Simulation summary

- orthorhombic Ca2SnN2 (calcium tin nitride) in Cmce: DFT (r2SCAN) density ρ 4.40 g cm⁻³, formation energy ΔEcp relative to the most competing phases -21 meV atom⁻¹, E_coh 4.23 eV/atom, electronic DOS g(EF) 0.04 per eV per atom
- cubic Cr6GaGe (chromium gallium germanide) in Pm-3, (211) slab: DFT (r2SCAN) surface energy 1.6 J/m2
- trigonal LuAg3Sb2 (lutetium silver antimonide) in P-3m1, spin polarization neglected: r²SCAN+rVV10 formation energy -0.3 eV/atom
- Ti2MoFe6 in P63/mmc, (0001) surface: DFT (r2SCAN) surface energy 2.6 J/m2